When trigonal Sn3STe5 in P3m1, No. 156 is calculated with rVV10 (remark: without LO-TO splitting), the maximum zone-center phonon frequency (no LO-TO splitting) is 160 cm^-1.

When monoclinic ZnTeO4 in P2/c, No. 13 ((010) in-plane biaxial strain of +3.6%, no out-of-plane cell relaxation) is calculated with HSE06 (remark: without LO-TO splitting), the maximum zone-center phonon frequency (no LO-TO splitting) is 748 cm^-1.